Computed values

NbSrSbO6 in Cm, no. 8; optB86b-vdW; computed band gap 2.73 eV
PdSnTe4 in C2/m; LDA (VWN); computed band gap 0.00 eV